First-principles data

Formula, Symmetry, Method, Energy of formation [eV/atom]
FeBe3Cd4Sn8P16, I-4, r2SCAN, -0.18
Sc6FeSb2, "P-62m, no. 189", PBEsol, -0.62